C1 Hf2 N4 Ti3 (R-3m, rhombohedral), vanadium substitutional on titanium (site 2 of 2), 1 in 12 by GGA-PBEsol → near-Fermi-level density of states (DOS, window half-width ≈ 0.4 eV) 0.365 states/eV per atom
Ir1 Nb1 Ta2 (Fm-3m, cubic), hafnium substitutional on niobium (Hf<sub>Nb</sub>), 1 in 8 by GGA-PBEsol → near-Fermi-level density of states (DOS, window half-width ≈ 0.4 eV) 0.532 states/eV per atom
C2 Si1 W1 (P6<sub>3</sub>mc, hexagonal), neutral native silicon interstitial (Si<sub>i</sub>), 32-atom cell by SCAN → near-Fermi-level density of states (DOS, window half-width ≈ 0.4 eV) 0.332 states/eV per atom
S1 Se3 Ta1 W1 (Pm, monoclinic) by PBE+D3(BJ) → near-Fermi-level density of states (DOS, window half-width ≈ 0.4 eV) 0.356 states/eV per atom
O4 Pd3 Sr1 (Pm-3n, cubic) by r²SCAN → near-Fermi-level density of states (DOS, window half-width ≈ 0.4 eV) 0.188 states/eV per atom
ordered W<sub>0.5</sub>Mo<sub>0.5</sub>Al<sub>5</sub> (P312, trigonal), neutral aluminum monovacancy (V<sub>Al</sub>) (site 3 of 5), 48-atom cell by r²SCAN → near-Fermi-level density of states (DOS, window half-width ≈ 0.4 eV) 0.228 states/eV per atom
Ga4Sb3As (P-43m) by RPBE → near-Fermi-level density of states (DOS, window half-width ≈ 0.4 eV) 0.037 states/eV per atom
C1 Ge3 Si6 Sn2 (Cm, monoclinic) by GGA-PBE (remark: doubtful) → near-Fermi-level density of states (DOS, window half-width ≈ 0.4 eV) 0.131 states/eV per atom
Si4 V1 Zr1 (F222, orthorhombic) by GGA-PBE → near-Fermi-level density of states (DOS, window half-width ≈ 0.4 eV) 0.341 states/eV per atom
C2 Ta3 W1 (P3m1, trigonal), titanium substitutional on tantalum (Ti<sub>Ta</sub>) (site 2 of 3), 1 in 12 by GGA-PBEsol (remark: doubtful: the average over energy may be far from the value at the Fermi level itself, and can even change the other way) → near-Fermi-level density of states (DOS, window half-width ≈ 0.4 eV) 0.317 states/eV per atom
ordered Hf<sub>0.5</sub>Ti<sub>0.5</sub>Si<sub>0.5</sub>Ge<sub>0.5</sub> (Pm, monoclinic), arsenic substitutional on germanium (As<sub>Ge</sub>) (9-fold site), 25% As by GGA-PBEsol → near-Fermi-level density of states (DOS, window half-width ≈ 0.4 eV) 0.387 states/eV per atom
Mo2Pt4NiSi5 (Pm) by r²SCAN → near-Fermi-level density of states (DOS, window half-width ≈ 0.4 eV) 0.430 states/eV per atom